First-principles data

Within scalar-relativistic Hartree-Fock, an isolated system of one neutral vanadium atom and one neutral palladium atom (lowest electronic state found, spin-unrestricted) (remark: unlike r2SCAN's) is found to have a net number of unpaired spins at a separation of 0.5 Å of 3 and a net number of unpaired spins at a separation of 0.6 Å of 5.

Within scalar-relativistic r2SCAN, an isolated system of one neutral chromium atom and one neutral copper atom (lowest electronic state found, spin-unrestricted) is found to have a net number of unpaired spins at a separation of 0.25 Å of 3, a net number of unpaired spins at a separation of 0.3 Å of 3, a net number of unpaired spins at a separation of 0.35 Å of 3, a net number of unpaired spins at a separation of 0.4 Å of 3, a net number of unpaired spins at a separation of 0.45 Å of 1 and a net number of unpaired spins at a separation of 0.5 Å of 3.

Within scalar-relativistic Hartree-Fock, an isolated system of one neutral silicon atom and one neutral tellurium atom (lowest electronic state found, spin-unrestricted) (remark: unlike r2SCAN's) is found to have a net number of unpaired spins at a separation of 0.4 Å of 2.

Within scalar-relativistic r2SCAN, an isolated pair of neutral Na and In atoms (lowest electronic state found, spin-unrestricted) is found to have a net number of unpaired spins at a separation of 0.2 Å of 0.00, a net number of unpaired spins at a separation of 0.25 Å of 0.00, a net number of unpaired spins at a separation of 0.3 Å of 0.00, a net number of unpaired spins at a separation of 0.35 Å of 0.00, a net number of unpaired spins at a separation of 0.4 Å of 2 and a net number of unpaired spins at a separation of 0.45 Å of 0.00.